formula	space group	case	functional	remark	substitution energy E_sub [eV]
In2Al3As4Sb	I-4m2	S_As (site 2 of 2), 1-in-12 replacement	r2SCAN	-	0.46
Cd2SSe	P-1	P_S (site 1 of 2), 1-in-9 replacement	r2SCAN	-	2.34
SrHfO3	Pnma	Ca_Hf, 1-in-8 replacement	PBEsol	-	7.56
La2ScIr4Ga3	C222	Ba_La, 1-in-6 replacement	MACE-MPA-0 (machine-learned potential)	-	1.44
MoAl5	C2/c	Ag_Al (next to 10 Al and 2 Mo), 1-in-30 replacement	r2SCAN-L	doubtful: it includes the strain energy of another functional's geometry	0.58
Bi2O2Te	I4/mmm	Pb_Bi, 1-in-10 replacement	r2SCAN	-	-0.19
HfTaC2	R-3m	Ti_Hf, 1-in-7 replacement	r2SCAN	-	0.38
stibnite Sb2S3	Pnma	As substituting for S (2-fold site), 1 in 24	r2SCAN+rVV10	doubtful: it includes the strain energy of another functional's geometry	1.59
HfNb3WC5	R3m	Ti substituting for Hf, 1 in 4	r2SCAN-L	doubtful: it includes the strain energy of another functional's geometry	0.20
LaPd2Sb2	Cmme	Hf_La, 1-in-6 replacement	rev-vdW-DF2	doubtful: it includes the strain energy of another functional's geometry	3.28
orthorhombic RuB2	-	Ti_Ru, 1-in-8 replacement	PBEsol	-	-0.87
PtRh2S4	I4_1/amd	As_S, 1-in-16 replacement	LDA	doubtful: it includes the strain energy of another functional's geometry	1.05
Ge5Si9C2	Pmm2	As_Ge (next to 1 C), 1-in-20 replacement	r2SCAN+SOC	doubtful: it includes the strain energy of another functional's geometry	0.58
AgCu7	P2/m	Li_Cu (site 5 of 5), 1-in-28 replacement	BEEF-vdW	doubtful: it includes the strain energy of another functional's geometry	-0.40
Sc4N2Se3	C2/m	O substituting for N, 1 in 6	SevenNet-0 (machine-learned potential)	-	-3.30
TiCo2NiSi5	P3m1	Nb_Ti, 1-in-4 replacement	rev-vdW-DF2	doubtful: it includes the strain energy of another functional's geometry	0.52
chalcopyrite AlCuSe2	I-42d	boron substitutional on copper, 1 in 8	r2SCAN	-	4.64
TiFe2Ir	F-43m	Ag_Ir, 1-in-8 replacement	PBEsol	-	2.02
MgSiO3 ilmenite	-	Pt_Mg, 1-in-8 replacement	HSE06	-	7.88
Cu3AsS2Se2	Fmm2	P_As, 1-in-4 replacement	LDA	doubtful: it includes the strain energy of another functional's geometry	-0.31
La5As4Sb	Immm	Ge_As (site 1 of 2), 1-in-12 replacement	BEEF-vdW	-	2.11
BaSbAs	P3m1	Al_As, 1-in-9 replacement	r2SCAN+rVV10	doubtful: the cells may differ in a second way, such as a distortion that only some of them made, so their differences needn't come from the stated change	0.53
SrMgPt2Zn	I-4m2	La substituting for Sr, 1 in 5	r2SCAN	-	-0.68
ZrTiSe4	P2/m	Hf_Zr, 1-in-4 replacement	r2SCAN+D3(BJ)-ATM	-	0.06